Calculated properties

tetragonal Ga2Be3Ge3N8 in P-4, #81, temperature: 300 / Boltzmann equation in PET-MAD, on a structure that the potential relaxed and DFT didn't / average lattice thermal conductivity at 300 K from the Boltzmann transport equation with a machine-learned potential: 58.63 W/mK / lattice thermal conductivity (LTC) along the highest-LTC direction, MLFF-based BTE, 300 K: 59.45 W/mK / lowest principal lattice thermal conductivity (LTC) at 300 K from a phonon BTE calculation with a machine learning potential (MLP): 58.21 W/mK / anisotropy factor κ_lat(max)/κ_lat(min) at T = 300 K from the BTE with MLIP force constants: 1.02 / mean phonon thermal conductivity κph at 300 K for isotopically pure material (Boltzmann transport, machine-learned force field): 66.69 W/mK / average phonon linewidth as a percentage of frequency at 300 K from a BTE calculation with a machine learning potential (MLP): 0.27 %
Rb2WO2F4 in Cm, temperature: 300 / Boltzmann equation in PET-MAD, on a structure that the potential relaxed and DFT didn't / average lattice thermal conductivity at 300 K from the Boltzmann transport equation with a machine-learned potential: 0.71 W/mK / lattice thermal conductivity (LTC) along the highest-LTC direction, MLFF-based BTE, 300 K: 0.75 W/mK / lowest principal lattice thermal conductivity (LTC) at 300 K from a phonon BTE calculation with a machine learning potential (MLP): 0.64 W/mK / anisotropy factor κ_lat(max)/κ_lat(min) at T = 300 K from the BTE with MLIP force constants: 1.17 / mean phonon thermal conductivity κph at 300 K for isotopically pure material (Boltzmann transport, machine-learned force field): 0.71 W/mK / average phonon linewidth as a percentage of frequency at 300 K from a BTE calculation with a machine learning potential (MLP): 7.70 %
tetragonal AlCuSi4As4 in I-4, #82, temperature: 300 / Boltzmann equation in PET-MAD, on a structure that the potential relaxed and DFT didn't / average lattice thermal conductivity at 300 K from the Boltzmann transport equation with a machine-learned potential: 19.23 W/mK / lattice thermal conductivity (LTC) along the highest-LTC direction, MLFF-based BTE, 300 K: 19.63 W/mK / lowest principal lattice thermal conductivity (LTC) at 300 K from a phonon BTE calculation with a machine learning potential (MLP): 18.45 W/mK / anisotropy factor κ_lat(max)/κ_lat(min) at T = 300 K from the BTE with MLIP force constants: 1.06 / mean phonon thermal conductivity κph at 300 K for isotopically pure material (Boltzmann transport, machine-learned force field): 19.35 W/mK / average phonon linewidth as a percentage of frequency at 300 K from a BTE calculation with a machine learning potential (MLP): 0.72 %
Rb2SnTe4 in Pnma, temperature: 300 / Boltzmann equation in PET-MAD, on a structure that the potential relaxed and DFT didn't / average lattice thermal conductivity at 300 K from the Boltzmann transport equation with a machine-learned potential: 0.23 W/mK / lattice thermal conductivity (LTC) along the highest-LTC direction, MLFF-based BTE, 300 K: 0.30 W/mK / lowest principal lattice thermal conductivity (LTC) at 300 K from a phonon BTE calculation with a machine learning potential (MLP): 0.18 W/mK / anisotropy factor κ_lat(max)/κ_lat(min) at T = 300 K from the BTE with MLIP force constants: 1.66 / mean phonon thermal conductivity κph at 300 K for isotopically pure material (Boltzmann transport, machine-learned force field): 0.23 W/mK / average phonon linewidth as a percentage of frequency at 300 K from a BTE calculation with a machine learning potential (MLP): 6.70 %